First-principles data

CCCCC adsorbed on θ-CuAl2(001) with Al termination by rev-vdW-DF2 (remark: this method missed its lab check; the surface itself rearranges) → formation energy relative to CH4(g) and H2(g) 8.69 eV
CHCHCHC adsorbed on the Si-terminated CoSi2(111) surface by r2SCAN+rVV10//rev-vdW-DF2 (remark: the same calculation in rev-vdW-DF2 missed its lab check) → formation energy relative to CH4(g) and H2(g) 5.49 eV
Ti(CH3NCH2) adsorbed on the Si-terminated TiSi(210) surface (b < c < a) by r2SCAN+rVV10//rev-vdW-DF2 (remark: the same calculation in rev-vdW-DF2 missed its lab check) → formation energy ΔE_f with respect to solid titanium and gaseous CH4, NH3 and H2 1.99 eV
N_O defect in a-In-Ga-Zn-O with a cation ratio of In:Ga:Zn = 3:1:1, at an O site originally bonded to Ga at 1.85 Å, Ga at 1.95 Å, In at 2.16 Å, Fermi level at the conduction band minimum, against ½N2 and ½O2 by r2SCAN meta-GGA (remark: a learned potential made the glass; not checked against measurements, and a related check on crystals missed; one site in one model; in a larger cell the conduction band may take its electrons) → formation energy in charge state -1 4.67 eV
two H sitting in one O vacancy of amorphous Ga-Zn oxide having Ga:Zn = 5:1, mean over sites, Fermi level at the conduction band minimum, against ½O2 and ½H2 by HISS (remark: a learned potential made the glass; not checked against measurements) → formation energy in charge state +2 5.26 eV, formation energy in charge state 0 4.24 eV
one added water molecule (whole or as two hydroxyls) in amorphous InGaZnO4 of low density (5.53 g/cm³), at a site beside a void where it rests at charge 0 as two hydroxyls, with O bonded to Ga at 1.94 Å, In at 2.27 Å, and O bonded to Zn at 1.94 Å, In at 2.09 Å, Fermi level at the conduction band minimum, against water vapour by HSE06 hybrid DFT (remark: a learned potential made the glass; not checked against measurements, and a related check on crystals missed; without dispersion; one site in one model) → formation energy in charge state 0 -1.40 eV
Al(CH3) on Al/Sc-terminated Al3Sc(111) with 13.8 preadsorbed Al atoms/nm², 1.16 nm² cell by RPBE//rev-vdW-DF2 (remark: the same calculation in rev-vdW-DF2 missed its lab check on clean surfaces) → energy of formation from Al(s), CH4(g) and H2(g) 0.58 eV, adsorption energy relative to that on the clean surface (positive = destabilized) 0.29 eV
O at an interstitial site in amorphous In-Ga-Zn oxide (In:Ga:Zn = 1:4:1 at. ratio), at a site where it rests at charge 0 as a peroxide ion, with O bonded to Ga at 2.03 Å, Ga at 2.10 Å, and O bonded to Zn at 2.03 Å, In at 2.17 Å, In at 2.25 Å, Fermi level at the conduction band minimum, against ½O2 by DD-PBE0 (remark: a learned potential made the glass; not checked against measurements, and a related check on crystals missed; one site in one model) → formation energy in charge state 0 0.88 eV, formation energy in charge state -2 -3.05 eV
Mo(321) with adsorbed MoCl by r2SCAN+rVV10//rev-vdW-DF2 (remark: the same calculation in rev-vdW-DF2 missed its lab check; some starts fell apart, so it may be short-lived) → energy of formation from Mo(s), HCl(g) and H2(g) -2.00 eV
OH adsorbed on the Si-terminated NiSi2(111) surface by optB88-vdW//rev-vdW-DF2 (remark: the same calculation in rev-vdW-DF2 missed its lab check) → formation energy relative to H2O(g) and H2(g) -1.21 eV
TiHBr3 adsorbed on the Al-terminated Al3Ti(110) surface by rev-vdW-DF2 (remark: this method missed its lab check) → energy of formation from Ti(s), HBr(g) and H2(g) -5.97 eV
interstitial Cl in amorphous In-Zn-O with an In/Zn atomic ratio of 1/2, at a site where it rests at charge -1 as a chloride ion, with Cl bonded to Zn at 2.60 Å, In at 2.64 Å, Zn at 2.69 Å, Zn at 2.77 Å, Fermi level at the conduction band minimum, against ½Cl2 by DD-PBE0 (remark: a learned potential made the glass; not checked against measurements; one site in one model) → formation energy in charge state -1 -0.89 eV
cyclo-CCHCHCHCH adsorbed on the N/Ti-terminated TiN(100) surface by RPBE//rev-vdW-DF2 (remark: the same calculation in rev-vdW-DF2 missed its lab check) → formation energy relative to CH4(g) and H2(g) 7.73 eV
P atom adsorbed on the Ru(0001) surface by optB88-vdW//rev-vdW-DF2 (remark: the same calculation in rev-vdW-DF2 missed its lab check) → formation energy relative to PH3(g) and H2(g) -2.18 eV
the Rh adatom on fcc Rh(111), in a larger cell of 150 sites, ideal cut by DFT (PBEsol) (remark: not checked against measurements) → energy of formation relative to the bulk 1.65 eV
interstitial O near the interface of amorphous Al2O3 on amorphous InGaZn4O7, 7.0 Å into the amorphous InGaZn4O7 from interface 2, bonded to 1 In + 3 Zn at charge +2, bonded to 1 Ga + 2 In + 1 Zn at charge -2, Fermi level at the VBM of amorphous InGaZn4O7, against O2 molecules by HSE06 hybrid DFT (remark: one site in one model; the defect moves or rebonds away from this site; not checked against measurements) → defect formation energy in charge state +2 -0.83 eV, defect formation energy in charge state +1 -0.08 eV, defect formation energy in charge state 0 0.84 eV, defect formation energy in charge state -1 2.80 eV
SiIN(C(CH3)(NCH3))(CH3) adsorbed on Ru/Si-terminated CsCl-type RuSi(110) by optB88-vdW//rev-vdW-DF2 (remark: the same calculation in rev-vdW-DF2 missed its lab check) → formation energy relative to CH4(g), NH3(g), SiH4(g), HI(g) and H2(g) 1.06 eV
SiI adsorbed on Si-terminated TiSi2(111) (Strukturbericht C54) by RPBE//rev-vdW-DF2 (remark: the same calculation in rev-vdW-DF2 missed its lab check) → formation energy taking SiH4(g), HI(g) and H2(g) as reference states -0.52 eV
CH3CH2CH2CH2 adsorbed on the Al/Ir termination of IrAl(110) by r2SCAN+rVV10//rev-vdW-DF2 (remark: the same calculation in rev-vdW-DF2 missed its lab check) → formation energy relative to CH4(g) and H2(g) 2.22 eV
F_O defect in a-In-Ga-Zn-O with a cation ratio of In:Ga:Zn = 2:2:1, at an O site originally bonded to Ga at 1.86 Å, In at 2.09 Å, In at 2.23 Å, Fermi level at the conduction band minimum, against ½F2 and ½O2 by r2SCAN meta-GGA (remark: a learned potential made the glass; not checked against measurements; one site in one model; in a larger cell the conduction band may take its electrons) → formation energy in charge state -1 0.57 eV
Cu(111) with adsorbed CH2C(O)CHNCHO by optB88-vdW//rev-vdW-DF2 (remark: the same calculation in rev-vdW-DF2 missed its lab check) → formation energy relative to CH4(g), H2O(g), NH3(g) and H2(g) 5.91 eV
TaCl adsorbed on the Si-terminated TaSi2(10-12) surface by RPBE//rev-vdW-DF2 (remark: the same calculation in rev-vdW-DF2 missed its lab check) → energy of formation from Ta(s), HCl(g) and H2(g) -1.63 eV
an interstitial O2 molecule in amorphous In-Ga-Zn oxide (In:Ga:Zn = 1:1:2), at a site beside a void where it rests at charge 0 as a triplet O2 molecule, with O bonded to no metal, and O bonded to Zn at 2.36 Å, Zn at 2.44 Å, Fermi level at the conduction band minimum, against O2 gas by r2SCAN meta-GGA (remark: a learned potential made the glass; not checked against measurements, and a related check on crystals missed; without dispersion; one site in one model) → formation energy in charge state 0 1.28 eV, formation energy in charge state -1 0.90 eV, formation energy in charge state -2 0.39 eV
N on O's site in amorphous In-Ga-Zn oxide (In:Ga:Zn = 2:1:2), at an O site originally bonded to Zn at 2.01 Å, In at 2.08 Å, In at 2.19 Å, In at 2.24 Å, Fermi level at the conduction band minimum, against ½N2 and ½O2 by DD-PBE0 (remark: a learned potential made the glass; not checked against measurements, and a related check on crystals missed; one site in one model) → formation energy in charge state +1 5.45 eV, formation energy in charge state -1 3.40 eV
N on O's site in amorphous In-Ga-Zn oxide (In:Ga:Zn = 3:1:2), at an O site originally bonded to Ga at 1.95 Å, In at 2.08 Å, In at 2.19 Å, In at 2.27 Å, Fermi level at the conduction band minimum, against ½N2 and ½O2 by DD-PBE0 (remark: a learned potential made the glass; not checked against measurements, and a related check on crystals missed; a single hole may be bound too weakly; one site in one model) → formation energy in charge state 0 4.57 eV
cyclo-CCCH2CH2CH(O)CH adsorbed on W(110) by RPBE//rev-vdW-DF2 (remark: the same calculation in rev-vdW-DF2 missed its lab check) → formation energy taking H2O(g), CH4(g) and H2(g) as reference states 5.79 eV
adsorbed SiFI on the Si-terminated (011) surface of MnP-type RhSi (axis convention b < a < c) by r2SCAN+rVV10//rev-vdW-DF2 (remark: the same calculation in rev-vdW-DF2 missed its lab check) → formation energy relative to HF(g), SiH4(g), HI(g) and H2(g) -3.50 eV
SiI2N(C(CH3)(NCH3))(CH3) adsorbed on Sc/Si-terminated ScSi(010) (axes c < a < b) by RPBE//rev-vdW-DF2 (remark: the same calculation in rev-vdW-DF2 missed its lab check; the program warned about an electronic state; some starts fell apart, so it may be short-lived) → formation energy relative to CH4(g), NH3(g), SiH4(g), HI(g) and H2(g) 3.50 eV
H interstitial near SiO2 on both polar faces of GaN, 0.1 Å into the amorphous SiO2 from interface 2, the N face, (000-1), of GaN against SiO2, bonded to 1 N at charge +1, bonded to 1 Si at charge -1, Fermi level at the VBM of GaN, against H2 molecules by HISS (remark: one site in one model; the H stays a proton, with its electrons on the stack's own atoms; not checked against measurements) → defect formation energy in charge state 0 1.28 eV
interstitial O in amorphous In-Zn-O with an In/Zn atomic ratio of 5/1, at a site where it rests at charge 0 as a peroxide ion, with O bonded to In at 2.26 Å, In at 2.33 Å, and O bonded to Zn at 2.06 Å, In at 2.29 Å, In at 2.36 Å, Fermi level at the conduction band minimum, against ½O2 by HSE06 (relaxed in HSE06) (remark: a learned potential made the glass; not checked against measurements, and a related check on crystals missed; one site in one model) → formation energy in charge state 0 0.37 eV, formation energy in charge state -1 0.25 eV, formation energy in charge state -2 -0.53 eV
CoH(PF3)3 on Co/Si-terminated CoSi(100) in the presence of preadsorbed silicon (15.4 × 10¹⁴ atoms/cm²), 1.56 nm² cell by r2SCAN+rVV10//rev-vdW-DF2 (remark: the same calculation in rev-vdW-DF2 missed its lab check on clean surfaces; the layer is metastable; the slab's lower magnetic state isn't used) → formation energy ΔE_f with respect to solid cobalt and gaseous HF, PH3 and H2 -7.84 eV
F dopant at the O site of amorphous In-Zn-O with cation ratio In:Zn = 1:5, mean over sites, Fermi level at the conduction band minimum, against ½F2 and ½O2 by HSE06 hybrid DFT (remark: a learned potential made the glass; not checked against measurements) → formation energy in charge state +1 -1.16 eV